Calculated properties

DFT-LDA predicts that Ni9Al2Si (P4/mmm) (under 3 GPa) has a near-Fermi-level density of states (DOS, window half-width ≈ 0.4 eV) of 0.964 states/eV per atom.
rVV10 predicts that TiSn2NbS8 (P3m1) has a near-Fermi-level density of states (DOS, window half-width ≈ 0.4 eV) of 0.309 states/eV per atom, a G_Hill of 23.85 GPa, an isotropic Young's modulus in the Voigt–Reuss–Hill (VRH) scheme of 59.78 GPa, an elastic constant C11 of 130.7 GPa, an elastic constant C12 of 32.87 GPa and an elastic constant C13 of 14.31 GPa.
GGA-PBEsol gives Sr4Ni5Pd3Sn2Ge6 (Fmm2) (cell parameters taken from Sr4Pd3Au5Sn2Ge6) a near-Fermi-level density of states (DOS, window half-width ≈ 0.4 eV) of 0.629 states/eV per atom.
MN15-L gives CoNiAg14 (Cmmm) a near-Fermi-level density of states (DOS, window half-width ≈ 0.4 eV) of 0.366 states/eV per atom, a spin polarisation in the vicinity of the Fermi level of 5.87 % and a largest on-site spin moment of 2.225 μB.